First-principles data

With r²SCAN+rVV10, we obtain for CaDy2Se4 (P2/m) a volume of 27.9 Å³/atom.
Calculations on Li2MgTi3O8 (P63mc) with r²SCAN yield a volume of 10.3 Å³/atom.
Calculations on Ba2Ti3O8 (Pmmn) with r²SCAN yield a volume of 12.8 Å³/atom.
With r²SCAN, we obtain for HfZr3Fe6Al2 (Cm) a volume of 15.5 Å³/atom.